First-principles data

Q: What does PET-OMat-S (machine-learned potential) give for ScZnInO4 in R3m (biaxially strained by +1% in the (0001) plane)?
A: The mean atomic volume is 13.2 A^3/atom.

Task: estimate the optB88-vdW result for WSSe in P-6m2 (P-6m2-type order, 7% pairs of dissimilar atoms) (remark: doubtful: it includes the strain energy of another functional's geometry).
Answer: ΔE relative to the P-6m2 ordered structure (0% unlike pairs) -0.702 meV/atom